formula	symmetry	system	theory	remark	result
trigonal Pt2Si3	P-3m1	in the unit cell of Pt2Al3	DFT (PBEsol)	-	electronic DOS in a window of about ±0.2 eV centered on the Fermi energy 0.448 states/eV per atom
monoclinic SrLaO4	Cm	-	DFT (PBEsol)	-	electronic DOS in a window of about ±0.4 eV centered on the Fermi energy 0.929 states/eV per atom
orthorhombic Al8P5As3	Amm2	-	r2SCAN meta-GGA	-	computed lowest direct bandgap 1.792 eV
wolframite-type nickel(II) molybdate	-	ε_biax = -3% in the (001) plane	HSE06 hybrid DFT	-	first-shell Mo bond distance (max.) 2.108 Å; ε⊥ (normal to the (001) plane) 2.397 %
Bi2YInO6	Pc	-1.2% biaxial strain in the (001) plane	PET-OMat-S (machine-learned potential)	-	energy difference ΔE with respect to the unstrained lattice 2.376 meV atom⁻¹; average in-plane stress (tensile positive) -2.074 GPa
orthorhombic TaMoRuCo4Rh	Amm2	uniaxially strained by +3% along [100]	DFT (PBEsol)	-	V/N 12.5 Å³ per atom
LiIrSi2O6	R3	-	DFT (PBEsol)	without LO-TO splitting	highest phonon wavenumber at q = 0 (without LO–TO splitting) 779 cm-1
SrLa2SnO6	R-3	-	r2SCAN meta-GGA	-	computed bandgap 4.40 eV
monoclinic Tl2YBiS4	P2/m	-	PET-OMAD-S (machine-learned potential)	-	V/N 25.6 Å³ per atom
monoclinic Sr3Al2Sn4	C2/m	-	HISS	-	V/N 29.5 Å³ per atom
monoclinic AuGaSTe	Cc	-	HSE06 hybrid DFT	-	computed lowest direct bandgap 2.478 eV; harmonic average of the effective mass of holes over crystal directions 0.575 m_0; shear modulus (VRH average) 13.34 GPa; modulus of elasticity (Hill average) 33.20 GPa; Hill-averaged Poisson ratio 0.244; speed of sound (longitudinal, polycrystalline) 2.448 km/s
cubic perovskite caesium magnesium fluoride	-	P4/mbm symmetry prior to optimization	PET-MAD-S 1.6 (machine-learned potential)	-	E_f -3.48 eV per atom
monoclinic C8H6Te2	P21/c	-	HSE06+D3	-	D_calc 2.643 g/cm3; average nearest-neighbor distance ⟨dNN⟩ 1.240 Å; unit-cell edge length a 9.712 Å; lattice constant b 5.985 Å; lattice parameter c 8.292 Å; angle β between the conventional lattice vectors a and c 111.3 deg
tetragonal Nb3TaRu4	P4/mmm	-	MACE-MPA-0 (machine-learned potential)	without LO-TO splitting	highest phonon wavenumber at q = 0 (without LO–TO splitting) 201 cm-1
YRu	Pm-3m	-2.25% uniaxial strain along [111]	SevenNet-l3i5 (machine-learned potential)	-	energy difference ΔE with respect to the unstrained lattice 1.451 meV atom⁻¹; uniaxial stress σ (positive in tension) -1.041 GPa
MgZn2O3	P-3m1	+0.8% biaxial strain in the (0001) plane	r2SCAN meta-GGA	-	energy difference ΔE with respect to the unstrained lattice 1.317 meV atom⁻¹; average in-plane stress (tensile positive) 2.804 GPa
trigonal Zr2Ni4GaSb	P-3m1	+2% [1-100] uniaxial strain, lateral dimensions fixed	HSE06 hybrid DFT	-	electronic DOS in a window of about ±0.2 eV centered on the Fermi energy 0.419 states/eV per atom; energy difference ΔE with respect to the unstrained lattice 4.901 meV atom⁻¹; uniaxial stress σ (positive in tension) 5.109 GPa
monoclinic MgCd2Te3	Cc	uniaxially strained by -0.5% along [010]	r2SCAN meta-GGA	-	harmonic average of the effective mass of holes over crystal directions 0.302 m_0; energy difference ΔE with respect to the unstrained lattice 0.136 meV atom⁻¹; uniaxial stress σ (positive in tension) -0.199 GPa
tetragonal MnSnNi6	P4/mmm	-	rSCAN	doubtful: it includes the strain energy of another functional's geometry	E_f -0.17 eV per atom
orthorhombic MoGe	Pnma	-	rMS-RPBEl	doubtful: it includes the strain energy of another functional's geometry	E_f -0.07 eV per atom
B2 IrAl	Pm-3m	uniaxially strained by +1% along [110]	DFT (PBEsol)	-	energy difference ΔE with respect to the unstrained lattice 1.362 meV atom⁻¹; uniaxial stress σ (positive in tension) 3.199 GPa
Ta5Nb4	Fmmm	-	r2SCAN meta-GGA	-	electronic DOS in a window of about ±0.2 eV centered on the Fermi energy 1.265 states/eV per atom
Ga2B2NAs3	Amm2	-	r2SCAN meta-GGA	-	electronic DOS in a window of about ±0.2 eV centered on the Fermi energy 0.097 states/eV per atom
orthorhombic Sc5Sb4Se	Immm	-	MACE-MPA-0 (machine-learned potential)	-	E_f -1.07 eV per atom